Calculated properties

Formula; Space group; Theory; Remark; Excess enthalpy over a mechanical mixture of P-62m Pd2Si and P-62m Pd2Ge [meV per atom]
Pd6SiGe2; P-6; LDA (VWN); doubtful: it includes the strain energy of another functional's geometry; 5.963
Pd6Si2Ge; P-6; DFT (PBE); doubtful: it includes the strain energy of another functional's geometry; -15.04